Calculated properties

Calculations on a defect pair of germanium on the silicon site and germanium on the silicon site (Ge_Si–Ge_Si) in beta-Si3N4 (total magnetic moment 1 μB for q = -1 and 0 μB for q = -2, metastable configuration at q = -1) with r2SCAN (remark: it has rearranged away from the named sites; one charge is never the lowest (negative U)) yield a configuration coordinate displacement ΔQ for the -1/-2 transition of 4.04 amu^½ Å and a largest shift in atomic position between the relaxed -1 and -2 charge states of 0.45 angstrom. Calculations on scandium on the silicon site (Sc_Si) in 3C-SiC (total spin moment of 0 μB in the +1 charge state and 1 μB in the 0 charge state) with r2SCAN (remark: the spin is unsure; may be a broken-symmetry spin state; one charge would lose its carrier to a band) yield a configuration coordinate displacement ΔQ for the +1/0 transition of 1.01 amu^½ Å and a largest shift in atomic position between the relaxed +1 and 0 charge states of 0.14 angstrom. With HISS, we obtain for interstitial boron (B_i) in zinc-blende BN (total spin moment of 1 μB in the +2 charge state and 0 μB in the +1 charge state) (remark: one charge is never the lowest (negative U)) a configuration coordinate displacement ΔQ for the +2/+1 transition of 3.97 amu^½ Å and a largest shift in atomic position between the relaxed +2 and +1 charge states of 0.88 angstrom. With HSE06, we obtain for a defect pair of carbon on the oxygen site and an oxygen vacancy defect (C_O–Vac_O) in monoclinic HfO2 in P21/c (at O sites with 4 Hf neighbors (average 2.20 Å) and 3 Hf neighbors (average 2.08 Å), spin moment 0 μB in the +2 charge state and 1 μB in the +1 charge state, with the +2 charge state in a metastable structure) (remark: one charge is never the lowest (negative U)) a configuration coordinate displacement ΔQ for the +2/+1 transition of 5.86 amu^½ Å and a largest shift in atomic position between the relaxed +2 and +1 charge states of 0.66 angstrom. With r2SCAN, we obtain for niobium on the indium site (Nb_In) in In1 P1 (total spin moment of 1 μB in the +1 charge state and 2 μB in the 0 charge state) a configuration coordinate displacement ΔQ for the +1/0 transition of 1.32 amu^½ Å and a largest shift in atomic position between the relaxed +1 and 0 charge states of 0.04 angstrom. With r2SCAN, we obtain for silver on the zirconium site (Ag_Zr) in monoclinic ZrO2 (total spin moment of 0 μB in the +1 charge state and 1 μB in the 0 charge state) (remark: the same atoms are lower as another defect; the spin is unsure; one charge is never the lowest (negative U)) a configuration coordinate displacement ΔQ for the +1/0 transition of 3.73 amu^½ Å and a largest shift in atomic position between the relaxed +1 and 0 charge states of 0.65 angstrom. With HISS, we obtain for molybdenum on the gallium site (Mo_Ga) in β-Ga2O3 (at the Ga site with 6 O neighbors (average distance 2.00 Å), spin moment 0 μB in the +3 charge state and 1 μB in the +2 charge state, with the +3 charge state in a metastable structure) a configuration coordinate displacement ΔQ for the +3/+2 transition of 2.88 amu^½ Å and a largest shift in atomic position between the relaxed +3 and +2 charge states of 0.15 angstrom. Calculations on a defect pair of substitutional carbon and substitutional sulfur (C_Si–S_Si) in Si (total spin moment of 1 μB in the +1 charge state and 0 μB in the 0 charge state) with DD-r2SCAN yield a configuration coordinate displacement ΔQ for the +1/0 transition of 0.81 amu^½ Å and a largest shift in atomic position between the relaxed +1 and 0 charge states of 0.06 angstrom. With HSE06, we obtain for a defect pair of fluorine on the oxygen site and lithium on the zinc site (F_O–Li_Zn) in Ga1 In1 O4 Zn1 in P2/m (ordered cation arrangement, at the O site with 3 In and 1 Zn nearest neighbours, mean distance 2.12 Å, net magnetization 1 μB in charge state +1 and 0 μB in charge state 0, metastable structure in charge state +1) a configuration coordinate displacement ΔQ for the +1/0 transition of 2.69 amu^½ Å and a largest shift in atomic position between the relaxed +1 and 0 charge states of 0.14 angstrom. Calculations on gold on the hafnium site (Au_Hf) in Hf1 O4 Zr1 in Pc (total spin moment of 0 μB in the -3 charge state and 1 μB in the -4 charge state) with r2SCAN (remark: it has rearranged away from the named sites; one charge is never the lowest (negative U)) yield a configuration coordinate displacement ΔQ for the -3/-4 transition of 8.72 amu^½ Å and a largest shift in atomic position between the relaxed -3 and -4 charge states of 0.56 angstrom. With DD-r2SCAN, we obtain for a defect pair of phosphorus on the silicon site and a silicon vacancy defect (P_Si–Vac_Si) in zinc-blende SiGe in F-43m (ordered compound, not a random alloy, M_tot(q = 0) = 1 μB, M_tot(q = -1) = 2 μB) (remark: the spin is unsure; the same atoms are lower as another defect) a configuration coordinate displacement ΔQ for the 0/-1 transition of 2.52 amu^½ Å and a largest shift in atomic position between the relaxed 0 and -1 charge states of 0.25 angstrom. Calculations on chromium on the magnesium site (Cr_Mg) in Mg1 O1 (total spin moment of 2 μB in the +2 charge state and 3 μB in the +1 charge state) with HISS yield a configuration coordinate displacement ΔQ for the +2/+1 transition of 1.16 amu^½ Å and a largest shift in atomic position between the relaxed +2 and +1 charge states of 0.11 angstrom. Calculations on interstitial oxygen near the interface of amorphous Al2O3 on (-201) β-Ga2O3 (4.2 Å into the β-Ga2O3 from interface 1, bonded to 2 O at charge +2, bonded to 3 Ga at charge -2) with HSE06 (remark: one site in one model; its depth differs with its charge; this method missed its lab check; includes rebonding) yield a configuration coordinate displacement ΔQ for the +2/+1 transition of 8.4 amu^½ Å. With HSE06, we obtain for Ga on Al's site next to a vacancy of Al in wurtzite AlN in P63mc (net spin 1 μB at charge -2 and 0 μB at charge -3, in a metastable form at charge -2) a configuration coordinate displacement ΔQ for the -2/-3 transition of 1.63 amu^½ Å and a largest shift in atomic position between the relaxed -2 and -3 charge states of 0.14 angstrom. Calculations on a defect pair of an oxygen vacancy defect and an oxygen vacancy defect (Vac_O–Vac_O) in alpha-Al2O3 (total spin moment of 1 μB in the -1 charge state and 0 μB in the -2 charge state) with HISS yield a configuration coordinate displacement ΔQ for the -1/-2 transition of 1.94 amu^½ Å and a largest shift in atomic position between the relaxed -1 and -2 charge states of 0.22 angstrom. With r2SCAN, we obtain for Se on C's site in C in Fd-3m (net spin 1 μB at charge +1 and 0 μB at charge 0) a configuration coordinate displacement ΔQ for the +1/0 transition of 1.08 amu^½ Å and a largest shift in atomic position between the relaxed +1 and 0 charge states of 0.10 angstrom.